First-principles data

[r2SCAN meta-GGA] yttrium indium nitride Y3InN2 in P63/mmc, hexagonal, spin-orbit: if heavy: lowest principal resistivity ρ_min at 300 K (phonon scattering only) = 22.86 uOhm cm, ratio of the largest to the smallest principal resistivity = 15.84, r2SCAN Ziman electron-phonon resistivity at 77 K, SOC-corrected where applicable = 6.42 uOhm cm, phonon-limited TCR at 300 K (r2SCAN, including any SOC correction) = 0.363 % per K, Drude relaxation time at 300 K (r2SCAN, with any spin-orbit correction) = 9.7 fs, Drude plasma frequency from r2SCAN, SOC-corrected where applicable = 3.89 eV
[r2SCAN meta-GGA] ScGe in Cmcm, spin-orbit: if heavy: lowest principal resistivity ρ_min at 300 K (phonon scattering only) = 10.93 uOhm cm, ratio of the largest to the smallest principal resistivity = 5.73, r2SCAN Ziman electron-phonon resistivity at 77 K, SOC-corrected where applicable = 2.67 uOhm cm, phonon-limited TCR at 300 K (r2SCAN, including any SOC correction) = 0.377 % per K, Drude relaxation time at 300 K (r2SCAN, with any spin-orbit correction) = 14.2 fs, Drude plasma frequency from r2SCAN, SOC-corrected where applicable = 3.98 eV
[GGA-PBEsol] Co6Ni9Ga in P-6m2: lowest principal resistivity ρ_min at 300 K (phonon scattering only) = 5.44 uOhm cm, average phonon-limited current spin polarization = 87 %, unsigned mean current spin polarisation with phonon scattering alone = 87 %, highest spin polarisation of the phonon-limited conductivity along any direction = 96 %
[r2SCAN meta-GGA] CsPt9AgGeAs2 in Amm2, orthorhombic: lowest principal resistivity ρ_min at 300 K (phonon scattering only) = 20.08 uOhm cm, ratio of the largest to the smallest principal resistivity = 22.01, electrical resistivity due to phonon scattering at 77 K, calculated with Ziman's formula and the r2SCAN functional = 6.44 uOhm cm, temperature coefficient of the phonon-limited resistivity at 300 K in r2SCAN = 0.346 % per K, τ_Drude (300 K, r2SCAN) = 13.9 fs, r2SCAN plasma frequency = 3.35 eV
[r2SCAN meta-GGA] Pd6Zn7 in Immm, spin-orbit: if heavy: lowest principal resistivity ρ_min at 300 K (phonon scattering only) = 4.08 uOhm cm, ratio of the largest to the smallest principal resistivity = 2.03, r2SCAN Ziman electron-phonon resistivity at 77 K, SOC-corrected where applicable = 1.10 uOhm cm, phonon-limited TCR at 300 K (r2SCAN, including any SOC correction) = 0.351 % per K, Drude relaxation time at 300 K (r2SCAN, with any spin-orbit correction) = 18.8 fs, Drude plasma frequency from r2SCAN, SOC-corrected where applicable = 6.65 eV
[r2SCAN meta-GGA] beta-ZrSi in Cmcm, orthorhombic, spin-orbit: if heavy: lowest principal resistivity ρ_min at 300 K (phonon scattering only) = 11.42 uOhm cm, ratio of the largest to the smallest principal resistivity = 1.31, r2SCAN Ziman electron-phonon resistivity at 77 K, SOC-corrected where applicable = 1.29 uOhm cm, phonon-limited TCR at 300 K (r2SCAN, including any SOC correction) = 0.403 % per K, Drude relaxation time at 300 K (r2SCAN, with any spin-orbit correction) = 27.1 fs, Drude plasma frequency from r2SCAN, SOC-corrected where applicable = 3.67 eV
[GGA-PBEsol] holmium ruthenium boride HoRu3B2 in P6/mmm, hexagonal: lowest principal resistivity ρ_min at 300 K (phonon scattering only) = 22.52 uOhm cm, ratio of the largest to the smallest principal resistivity = 2.10, phonon contribution to the electrical resistivity at 77 K (Ziman formula) = 6.12 uOhm cm, phonon-limited (1/ρ)(dρ/dT) at T = 300 K = 0.367 % per K, electron momentum relaxation time at 300 K (Drude model) = 6.8 fs, ħω_p (PBEsol) = 4.56 eV
[GGA-PBEsol] full-Heusler Mn2TiSi: lowest principal resistivity ρ_min at 300 K (phonon scattering only) = 22.51 uOhm cm
[GGA-PBEsol] molybdenum nitride MoN in P-6m2, hexagonal: lowest principal resistivity ρ_min at 300 K (phonon scattering only) = 14.48 uOhm cm, ratio of the largest to the smallest principal resistivity = 5.12, phonon contribution to the electrical resistivity at 77 K (Ziman formula) = 1.77 uOhm cm, phonon-limited (1/ρ)(dρ/dT) at T = 300 K = 0.429 % per K, electron momentum relaxation time at 300 K (Drude model) = 6.5 fs, ħω_p (PBEsol) = 6.15 eV
[GGA-PBEsol] AlB2-type ScB2 in P6/mmm, hexagonal: lowest principal resistivity ρ_min at 300 K (phonon scattering only) = 7.23 uOhm cm, ratio of the largest to the smallest principal resistivity = 1.16, phonon contribution to the electrical resistivity at 77 K (Ziman formula) = 0.18 uOhm cm, phonon-limited (1/ρ)(dρ/dT) at T = 300 K = 0.562 % per K, electron momentum relaxation time at 300 K (Drude model) = 20.1 fs, ħω_p (PBEsol) = 5.67 eV
[GGA-PBEsol] intermetallic FeIr in P4/mmm, tetragonal: lowest principal resistivity ρ_min at 300 K (phonon scattering only) = 18.11 uOhm cm, unsigned mean current spin polarisation with phonon scattering alone = 0.00 %, highest spin polarisation of the phonon-limited conductivity along any direction = 0.00 %
[GGA-PBEsol] VFe3 in Fm-3m: lowest principal resistivity ρ_min at 300 K (phonon scattering only) = 17.45 uOhm cm, average phonon-limited current spin polarization = 23 %, unsigned mean current spin polarisation with phonon scattering alone = 23 %, highest spin polarisation of the phonon-limited conductivity along any direction = 23 %
[GGA-PBEsol] intermetallic MnCo7 in Fm-3m, cubic: lowest principal resistivity ρ_min at 300 K (phonon scattering only) = 22.88 uOhm cm, average phonon-limited current spin polarization = 37 %, unsigned mean current spin polarisation with phonon scattering alone = 37 %, highest spin polarisation of the phonon-limited conductivity along any direction = 37 %
[r2SCAN meta-GGA] magnesium indium hydride Mg2InH in P4/nmm, tetragonal, spin-orbit: if heavy: lowest principal resistivity ρ_min at 300 K (phonon scattering only) = 8.08 uOhm cm, ratio of the largest to the smallest principal resistivity = 4.00, r2SCAN Ziman electron-phonon resistivity at 77 K, SOC-corrected where applicable = 2.04 uOhm cm, phonon-limited TCR at 300 K (r2SCAN, including any SOC correction) = 0.362 % per K, Drude relaxation time at 300 K (r2SCAN, with any spin-orbit correction) = 9.8 fs, Drude plasma frequency from r2SCAN, SOC-corrected where applicable = 6.80 eV
[r2SCAN meta-GGA] ScAu4 in I4/m: lowest principal resistivity ρ_min at 300 K (phonon scattering only) = 10.96 uOhm cm, ratio of the largest to the smallest principal resistivity = 1.02, electrical resistivity due to phonon scattering at 77 K, calculated with Ziman's formula and the r2SCAN functional = 2.16 uOhm cm, temperature coefficient of the phonon-limited resistivity at 300 K in r2SCAN = 0.350 % per K, τ_Drude (300 K, r2SCAN) = 19.7 fs, r2SCAN plasma frequency = 4.74 eV
[GGA-PBEsol] CoNiBe2 in Fm-3m: lowest principal resistivity ρ_min at 300 K (phonon scattering only) = 3.70 uOhm cm, ratio of the largest to the smallest principal resistivity = 1.00, phonon contribution to the electrical resistivity at 77 K (Ziman formula) = 0.29 uOhm cm, phonon-limited (1/ρ)(dρ/dT) at T = 300 K = 0.440 % per K, electron momentum relaxation time at 300 K (Drude model) = 39.4 fs, ħω_p (PBEsol) = 5.79 eV
[r2SCAN meta-GGA] yttrium copper silicide YCu6Si2 in P4/mmm, tetragonal, spin-orbit: if heavy: lowest principal resistivity ρ_min at 300 K (phonon scattering only) = 9.49 uOhm cm, ratio of the largest to the smallest principal resistivity = 1.18, r2SCAN Ziman electron-phonon resistivity at 77 K, SOC-corrected where applicable = 1.65 uOhm cm, phonon-limited TCR at 300 K (r2SCAN, including any SOC correction) = 0.370 % per K, Drude relaxation time at 300 K (r2SCAN, with any spin-orbit correction) = 14.1 fs, Drude plasma frequency from r2SCAN, SOC-corrected where applicable = 5.73 eV
[GGA-PBEsol] intermetallic Fe3Cu in Fm-3m, cubic: lowest principal resistivity ρ_min at 300 K (phonon scattering only) = 9.47 uOhm cm, average phonon-limited current spin polarization = 79 %, unsigned mean current spin polarisation with phonon scattering alone = 79 %, highest spin polarisation of the phonon-limited conductivity along any direction = 79 %
[GGA-PBEsol] intermetallic Co2Pt in Immm, orthorhombic: lowest principal resistivity ρ_min at 300 K (phonon scattering only) = 3.37 uOhm cm, average phonon-limited current spin polarization = 83 %, unsigned mean current spin polarisation with phonon scattering alone = 83 %, highest spin polarisation of the phonon-limited conductivity along any direction = 84 %
[GGA-PBEsol] L12 Fe3Ga in Pm-3m: lowest principal resistivity ρ_min at 300 K (phonon scattering only) = 21.61 uOhm cm, average phonon-limited current spin polarization = 40 %, unsigned mean current spin polarisation with phonon scattering alone = 40 %, highest spin polarisation of the phonon-limited conductivity along any direction = 40 %
[r2SCAN meta-GGA] intermetallic Mg2Ni9Zn2Ga6 in R-3m, rhombohedral: lowest principal resistivity ρ_min at 300 K (phonon scattering only) = 4.91 uOhm cm, ratio of the largest to the smallest principal resistivity = 5.90, electrical resistivity due to phonon scattering at 77 K, calculated with Ziman's formula and the r2SCAN functional = 1.67 uOhm cm, temperature coefficient of the phonon-limited resistivity at 300 K in r2SCAN = 0.365 % per K, τ_Drude (300 K, r2SCAN) = 17.9 fs, r2SCAN plasma frequency = 4.98 eV
[GGA-PBEsol] intermetallic SrCuAl3 in I4mm, tetragonal: lowest principal resistivity ρ_min at 300 K (phonon scattering only) = 10.44 uOhm cm, ratio of the largest to the smallest principal resistivity = 1.09, phonon contribution to the electrical resistivity at 77 K (Ziman formula) = 1.41 uOhm cm, phonon-limited (1/ρ)(dρ/dT) at T = 300 K = 0.378 % per K, electron momentum relaxation time at 300 K (Drude model) = 14.4 fs, ħω_p (PBEsol) = 5.62 eV
[r2SCAN meta-GGA] Rb3O in C2/m, spin-orbit: if heavy: lowest principal resistivity ρ_min at 300 K (phonon scattering only) = 15.03 uOhm cm, ratio of the largest to the smallest principal resistivity = 4.37, r2SCAN Ziman electron-phonon resistivity at 77 K, SOC-corrected where applicable = 5.77 uOhm cm, phonon-limited TCR at 300 K (r2SCAN, including any SOC correction) = 0.351 % per K, Drude relaxation time at 300 K (r2SCAN, with any spin-orbit correction) = 40.8 fs, Drude plasma frequency from r2SCAN, SOC-corrected where applicable = 2.06 eV
[GGA-PBEsol] holmium niobium boride HoNbB4 in P6/mmm, hexagonal: lowest principal resistivity ρ_min at 300 K (phonon scattering only) = 6.34 uOhm cm, ratio of the largest to the smallest principal resistivity = 2.11, phonon contribution to the electrical resistivity at 77 K (Ziman formula) = 0.50 uOhm cm, phonon-limited (1/ρ)(dρ/dT) at T = 300 K = 0.512 % per K, electron momentum relaxation time at 300 K (Drude model) = 31.9 fs, ħω_p (PBEsol) = 4.46 eV
[GGA-PBEsol] Co2Ni in Pnma: lowest principal resistivity ρ_min at 300 K (phonon scattering only) = 2.10 uOhm cm, average phonon-limited current spin polarization = 93 %, unsigned mean current spin polarisation with phonon scattering alone = 93 %, highest spin polarisation of the phonon-limited conductivity along any direction = 95 %